Computed values

We ran HISS on the (110) surface of V3Mo (space group Fm-3m) (8.5 Å film) and found that its work function Φ is 4.85 eV.